Calculated properties

At the r2SCAN+rVV10 level, the reaction C4H10O3P* + H2 → BuPO3H2 + H* at a full inhibitor layer of butylphosphonic acid (bound by BuPO3H2 + OH* → PC4H10O3* + H2O; 0.7 per nm²) on methylated a-SiO2 representing SiOCH, with surface densities of 2.8 nm⁻² for Si-CH3 and 1.4 nm⁻² for OH (1.45 nm² cell) (remark: one patch of a glass that a learned potential made; the slab may have a lower form) shows a dTS(H–O) of the bond formed in the reaction of 1.32 angstrom, a dTS(H–Si) of the bond formed in the reaction of 1.75 angstrom, an interatomic H–H distance at the TS for a bond that breaks of 0.92 angstrom, a dTS(O–Si) of the bond cleaved in the reaction of 1.74 angstrom, a lower bound for the imaginary normal-mode frequency of the first-order saddle point of 665 cm-1 and a ZPE correction to ETS (reference: separated reactants) of 0.13 eV.